1. Gd<sub>3</sub>Pd<sub>4</sub> (space group R-3, rhombohedral), (11-20) slab: DFT-r2SCAN work function Φ 3.76 eV
2. In<sub>4</sub>Se (space group I4/m, tetragonal), (312) slab: r2SCAN+rVV10 work function Φ 4.08 eV